Compound  System  Theory  Remark  Harmonic normal-mode frequency [cm⁻¹]
amorphous SiO2 slab bearing 4.1 OH per square nanometer of surface  band of the Si-O stretch of OH bonded to Hf and Si (one mode per cell) at the reacting site after the step O-H* + O-Hf(OH)3* → (O)2Hf(OH)2* + H2O (earlier: HfCl4 binds at O-H and loses Cl as HCl, then H2O replaces the grafted group's Cl with OH, releasing HCl (three times)), cell area 1.5 nm²  PBEsol  such values missed their lab check in r2SCAN+rVV10; one small patch, and a learned potential made the glass; the product may have lower forms  839
hydroxylated monoclinic HfO2(-111), with 2.3 terminal OH and 2.3 bridging OH per nm²  loss peak (mostly the O-H stretch of OH bonded to Hf) in the infrared difference spectrum (after less before, reacting groups only, field normal to the surface, 20 cm-1 line width) of the step O-H* + RuCp2 → O-Ru(C5H5)* + CpH, 1.3 nm² cell  r²SCAN+rVV10  such values missed their lab check in r2SCAN+rVV10; the product may have lower forms  3813